- zinc-blende GaP (space group F-43m), under +4.5% shear between [110] and [001]: GW (G₀W₀@PBE) calculated lowest direct bandgap 2.407 eV [lab value: unstrained GaP (zincblende, F-43m): smallest direct gap 2.78 eV (300 K)]
- Zn2MgO3 (space group Imm2), +1.6% equibiaxial strain in (001), other strain components zero: rigid-ion Morse (force field) strain energy Es 5.252 meV atom⁻¹, average in-plane normal stress (+ tensile, − compressive) 4.282 GPa
- H4ScNF4 (space group I4/mcm), at 4 GPa: GLLB-SC calculated bandgap energy 10.59 eV
- AlGaAs2 (space group Pmn21): DFT (PBE) calculated bandgap energy 1.06 eV